Compound & Case & Method & Remark & Result \\
\hline
gas-phase reaction InH2Et → InH2 + Et & - & a collision-limit estimate on ωB97M-V//PBE0-D3(BJ) & not checked against measurements & log10 of an upper bound on the high-pressure rate constant in s⁻¹ (200 °C) -8.8; log10 of an upper bound on the high-pressure rate constant in s⁻¹ (300 °C) -4.1; log10 of an upper bound on the high-pressure rate constant in s⁻¹ (400 °C) -0.8 \\
fluorinated silicate glass (SiOF) containing 7 at.% F (Si$_{36}$F$_8$O$_{68}$ cell) & one HF molecule & PBE0-D3(BJ) on r²SCAN+rVV10 geometries & not checked against measurements; the glass is a bond-switching model; in some cells the gas only turns or shifts at the saddle & barrier to permeation (highest point of the easiest path through the glass, relative to the free gas, median over 5 cells) 0.00 eV; barrier to diffusion (highest point of the easiest path through the glass, relative to the lowest site, median over 5 cells) 0.36 eV \\